DFT results

| Compound | Symmetry | Case | Theory | Length of the most stretched W–C bond at 10% biaxial strain [angstrom] | Length of the most stretched W–C bond at 12% biaxial strain [angstrom] | Length of the most stretched W–C bond at 14% biaxial strain [angstrom] |
|---|---|---|---|---|---|---|
| hexagonal tungsten carbide (WC) | P-6m2, #187 | structure type WC, equal biaxial tensile strain parallel to (0001), stress-free along the normal | r2SCAN | 2.306 | 2.329 | 2.353 |